Computed values

r2SCAN predicts that orthorhombic ScAuGa in Pnma, no. 62 has an Im ε<sub>inter</sub> at ħω = 0.5 eV of 31, an Im ε<sub>inter</sub> at ħω = 0.75 eV of 33, an Im ε<sub>inter</sub> at ħω = 1 eV of 30, an Im ε<sub>inter</sub> at ħω = 1.25 eV of 18, an Im ε<sub>inter</sub> at ħω = 1.5 eV of 18 and an Im ε<sub>inter</sub> at ħω = 2 eV of 16.